DFT results

Compound, Space group, Case, Theory, Result
calcium ruthenium arsenide (CaRu₂As₂), "I4/mmm, tetragonal", "Ge-on-As substitution (Ge_{As}), site fraction 1/10", r2SCAN, "unit cell dimension a 4.191 angstrom; length of lattice vector c 10.32 angstrom; ⟨dNN⟩ (dopant site, 5-fold coordination) 2.486 angstrom; change in average atomic volume -0.148 %"
intermetallic Ga₂SnBi₂, "I4/mmm, tetragonal", -, PBEsol, unit cell dimension a 3.823 angstrom; length of lattice vector c 17.47 angstrom
intermetallic MgLaPt, "P4/nmm, tetragonal", -, r2SCAN, unit cell dimension a 4.254 angstrom; length of lattice vector c 7.817 angstrom
palladium tin selenide (PdSnSe₄), "P2₁/c, monoclinic", -, PBEsol, unit cell dimension a 6.385 angstrom; b-axis lattice constant 6.331 angstrom; length of lattice vector c 6.876 angstrom; density ρ 6.464 g cm⁻³; mean NN distance 2.530 angstrom; β (conventional cell) 91.00 °